Calculated properties

Q: What does r²SCAN give for scheelite-type ThGeO4?
A: The B/G ratio is 2.67, the longitudinal sound velocity vL is 5.96 km s⁻¹, the shear-wave speed cs is 2.98 km s⁻¹, the average elastic wave velocity vm is 3.34 km s⁻¹, the TD is 426 K and the amorphous limit of the lattice thermal conductivity is 1.2 W/(m·K).

Q: What does r²SCAN give for Mg2PdAu (P4/mmm)?
A: The bulk modulus B is 98 GPa.

Q: What does r²SCAN+rVV10 give for orthorhombic Rb2OsI2Br4 (Fmmm)?
A: The electron DOS mass mde is 4.6 m0, the CB effective density of states at 300 K is 2.5e+20 per cm³, the spacing of the two lowest conduction bands in the spin channel of the CBM is 0.03 eV, the effective hole mass is 1.9 m0, the effective hole mass for density of states calculations is 3.0 m0 and the effective density of states at the valence band edge at 300 K is 1.3e+20 per cm³.

Q: What does r²SCAN give for tetragonal FeAgGa (P4/nmm)?
A: The width of the photon-energy range with hyperbolic dispersion is 0.00 eV and the absorptive part ε2 of the interband dielectric function averaged from 800 to 2500 nm is 21.

Task: estimate the r²SCAN with spin–orbit coupling result for hauerite (MnS2) (Pa-3).
Answer: MCA constant 0.099 MJ/m³ and anisotropy energy E_ani 0.034 meV per magnetic atom

Q: What does r²SCAN give for Y4MgAuZn2 (R-3m)?
A: The Fermi-level DOS including spin-orbit effects is 0.67 per eV per atom.

Task: estimate the r²SCAN result for orthorhombic La3NiRh2In2Sn (Amm2).
Answer: ρλ along the worst axis 35.7 ×10⁻¹⁶ Ω m²

Q: What does r²SCAN give for monoclinic La3Pt7Ga4 (C2/m)?
A: The L* value is 77, the CIELAB a* is 0.00, the yellowness (b*) is 1 and the C* value in CIELAB color space is 1.

Q: What does r²SCAN give for tetragonal Sr2Rh3CuAs4 (P-4m2)?
A: The ħω_p is 4.26 eV, the Fermi-surface rms average of vF is 4.92 ×10⁵ m/s, the product of electrical resistivity ρ and carrier mean free path λ is 14.1 ×10⁻¹⁶ Ω m², the ωp,min is 2.80 eV, the highest plasma frequency ωp in any direction is 4.82 eV and the ρ × λ (best axis) is 11.1 ×10⁻¹⁶ Ω m².

Q: What does r²SCAN+rVV10 give for C12H22N2O2S2 (P-1)?
A: The mean Bader charge on carbon atoms is 0.32 e, the mean Bader charge on hydrogen atoms is 0.06 e, the mean Bader charge on oxygen atoms is -1.25 e, the mean Bader charge on nitrogen atoms is -1.29 e and the mean Bader charge on sulfur atoms is -0.04 e.

Q: What does r²SCAN give for cubic AuRh2Se4 (Fd-3m)?
A: The real relative permittivity (n² − k²) at 633 nm is 9.2 and the imaginary relative permittivity (2nk) at 633 nm is 13.

Task: estimate the r²SCAN result for monoclinic ScNb(PO4)2(SO4) (Cc).
Answer: hull distance 29 meV/atom, cohesive energy Ec 5.72 eV/atom and calculated density 2.84 g cm⁻³

Q: What does r²SCAN give for orthorhombic LiCe2HfS5 (Cmc21)?
A: The net magnetic moment μ is 0.25 Bohr magnetons per atom.

Q: What does r²SCAN give for Mg3PdGa3Si2 (P-62m)?
A: The electric field gradient Vzz at Mg is -0.45 ×10²¹ V/m², the η of the EFG at Mg is 0.31, the modulus of the magnesium nuclear quadrupole coupling e²Qq/h is 2.17 MHz, the highest nuclear quadrupole resonance frequency of magnesium is 0.640 MHz, the electric field gradient Vzz at Pd is 4.98 ×10²¹ V/m² and the η of the EFG at Pd is 0.00.

Q: What does r²SCAN give for hexagonal LaPdP (P-6m2)?
A: The mean Bader basin volume V_Bader of La is 20.9 Å³, the mean Bader basin volume V_Bader of Pd is 20.8 Å³ and the mean Bader basin volume V_Bader of P is 21.8 Å³.

Task: estimate the r²SCAN result for tetragonal Mg4ZnIn3 (P4/mmm).
Answer: formation energy per atom -0.11 eV/atom